First-principles data

We ran HSE06 on a Si DB (Ge, O and Si back bonds) + Cl near the interface of HfO2/SiO2 with Si0.5Ge0.5(001) pseudomorphic to Si (0.4 Å into the Si0.5Ge0.5 from interface 4, the lower (001) face of Si0.5Ge0.5 against SiO2) (remark: one site in one model; the site was built around H, so may be tight; a lower structure may be missing; not checked against measurements) and found that its E_bind of Cl (isolated-atom reference, positive = stable against loss of the atom), same charge 0 with and without the atom is 4.36 eV, its energy released on binding a free Cl atom when EF lies at the top of the Si0.5Ge0.5 valence band is 4.36 eV, its binding energy with respect to free atomic chlorine for a mid-gap Fermi level in Si0.5Ge0.5 (positive means favourable) is 4.36 eV and its binding energy relative to an isolated Cl atom with the Fermi level at the conduction band minimum of Si0.5Ge0.5 (positive = bound) is 4.13 eV.